When the (010) surface of W3Ag2 (Fmmm) (8.9 Å film) is calculated with EAM (force field), the surface energy γ is 1.77 J m-2. When a silicon dopant on an indium site (SiIn) (next to 4 Sb) in In2Ga4AsSb5 (Pm, #6) (1 in every 4 substituted) is calculated with PBEsol (remark: doubtful), the DOS within ~0.4 eV of E_F is 0.138 states/eV per atom.